Calculated properties

GaPtRh6 (C2/m) by HISS → mean density of states in a window of roughly ±0.4 eV centred on EF 0.689 states/eV per atom
AgO2Rb (Pmmm), neutral point defect V_{O}, 32-atom cell by HSE06 → calculated maximum gap around the Fermi energy 1.309 eV, calculated energy separation between the highest filled and lowest empty states 1.309 eV